First-principles data

We ran HSE06 on Cd<sub>2</sub>MgAs<sub>2</sub> [P-3m1] and found that its magnetic moment is 0.00 μB per atom.